DFT results

We ran r²SCAN on ordered Ta$_{0.5}$Nb$_{0.5}$W (No. 123) and found that its calculated VBM–CBM gap is 0.0 eV.